DFT results

Calculations on an O atom (neighbours Ga at 1.88 Å (which has 3 O), Ga at 1.90 Å (4 O), Ga at 1.98 Å (5 O), In at 2.63 Å (6 O); 3.23 Å from the defect) at an O vacancy (charge +1; the missing O was bonded to 1 Ga and 3 Zn; nearest metals Ga at 1.6 Å, Zn at 2.0 Å, Zn at 2.7 Å, Zn at 2.8 Å and Ga at 3.6 Å) in InGaZnO4 with an amorphous structure with r²SCAN (remark: a learned potential made the glass; this form is never the stable one in HSE06) yield a net s spin on the atom (in its PAW sphere) of 0.003 electrons and a net p spin on the atom (in its PAW sphere) of 0.058 electrons.